DFT results

La3BO3N2 in Pnma, #62 by HSE06 -> electronic contribution to the dielectric constant 4.87, optical refractive index 2.21, optical birefringence 0.078, reflectivity below the band gap 0.142, αel 17.5 Å³ per formula unit
Mg3Mn2O8 in Cmce, #64, temperature: 300 K by r2SCAN+U -> percentage ratio of third-order to harmonic forces under classical thermal sampling 17, Γ_4ph as a percentage of Γ_total for heat-carrying phonons 4, off-diagonal contribution to lattice thermal conductivity in percent 7
NiU3O10 in P-1, #2, temperature: 300 K by r2SCAN+U -> frequency at 50% cumulative lattice thermal conductivity 51 cm⁻¹, frequency at 90% cumulative lattice thermal conductivity 227 cm⁻¹
PtTiO4 in I41md, #109 by r2SCAN+SOC (remark: The undoped crystal's own electrons and holes change the coefficient by 10 μV/K or more up to 10¹⁹ per cm³ at 900 K, and the second set's often at heavier doping and lower temperature too. Those values hang on the gap, and on giving electrons and holes the same relaxation time. r2SCAN usually makes a gap too narrow. HSE06 gives these bands a gap of 2.34 eV) -> ni(600 K) 1.3e+16 cm⁻³, ni(900 K) 7.7e+17 cm⁻³
AgInF4 in Cmmm by r2SCAN (remark: has imaginary modes) -> electronic contribution to the dielectric constant 2.53, lattice contribution to the permittivity ε_latt 3.95, optical refractive index 1.59, optical birefringence 0.083, reflectivity below the band gap 0.052, αel 7.80 Å³ per formula unit
AuInO2 in R-3m by r2SCAN (remark: without LO-TO splitting) -> highest-frequency Γ mode without LO–TO splitting 641 cm⁻¹
Ba2MnTeSe2 in Pnma by r2SCAN+rVV10 -> mean phonon frequency ⟨ω⟩ for Ba atoms 84 cm⁻¹, mean phonon frequency ⟨ω⟩ for Mn atoms 166 cm⁻¹, mean phonon frequency ⟨ω⟩ for Te atoms 96 cm⁻¹, mean phonon frequency ⟨ω⟩ for Se atoms 120 cm⁻¹
NbPtGa in F-43m, #216, temperature: 600 K by r2SCAN -> 50% quantile of the κL-weighted phonon frequency distribution for a 100 nm grain size 91 cm⁻¹, 90% quantile of the κL-weighted phonon frequency distribution for a 100 nm grain size 169 cm⁻¹
Mg3HgSe4 in Pmn21, #31, conduction electrons by r2SCAN+SOC -> maximum S²σ/τ at room temperature 1.9 ×10¹⁰ W/(m K² s), maximum S²σ/τ at 600 K 5.0 ×10¹⁰ W/(m K² s), maximum S²σ/τ at 900 K 8.7 ×10¹⁰ W/(m K² s)
AgCd2AlSe4 in I-42m, #121, p-type transport by HSE06+SOC -> Seebeck coefficient S at T = 600 K and doping concentration 1e+18 cm⁻³ 688 μV/K, Seebeck coefficient S at T = 600 K and doping concentration 1e+19 cm⁻³ 491 μV/K, Seebeck coefficient S at T = 600 K and doping concentration 1e+20 cm⁻³ 301 μV/K, Seebeck coefficient S at T = 600 K and doping concentration 1e+21 cm⁻³ 145 μV/K
Bi6SeO12 in R-3, #148, temperature: 300 K by r2SCAN -> 50% quantile of the κL-weighted phonon frequency distribution for a 100 nm grain size 41 cm⁻¹, 90% quantile of the κL-weighted phonon frequency distribution for a 100 nm grain size 232 cm⁻¹
FeCrIrO6 in P-31c, #163 by r2SCAN+U -> √⟨u²⟩ per Cartesian component for Fe at 0 K 0.041 Å, √⟨u²⟩ per Cartesian component for Cr at 0 K 0.039 Å, √⟨u²⟩ per Cartesian component for Ir at 0 K 0.026 Å, √⟨u²⟩ per Cartesian component for O at 0 K 0.052 Å
CaAlO(BO3) in Ccc2, #37 by r2SCAN -> RMS atomic displacement (B, a axis, 298 K) 0.084 Å, rms displacement of B along the b axis at 298 K 0.092 Å, rms vibrational amplitude of boron in the c direction at 298 K 0.089 Å, RMS atomic displacement (O, a axis, 298 K) 0.103 Å, rms displacement of O along the b axis at 298 K 0.108 Å, rms vibrational amplitude of oxygen in the c direction at 298 K 0.093 Å
NaZnMoO4(OH) in Pnma, #62 by r2SCAN (remark: has imaginary modes) -> largest imaginary phonon frequency -22 cm⁻¹, frequency of the highest phonon mode 3537 cm⁻¹, maximum longitudinal phonon frequency at the Gamma point 3537 cm⁻¹
LaRh3B2 in P6/mmm, #191 by r2SCAN -> average self-force constant of La 100 N/m, average self-force constant of Rh 172 N/m, average self-force constant of B 119 N/m
rubidium hydrogen selenate (RbHSeO4) in P1, #1 by r2SCAN (remark: signs depend on the cell's orientation) -> SHG coefficient d14 -0.56 pm/V, SHG coefficient d11 -0.45 pm/V, SHG coefficient d16 -0.23 pm/V, SHG coefficient d22 -0.22 pm/V, SHG coefficient d31 -0.07 pm/V, SHG coefficient d33 0.05 pm/V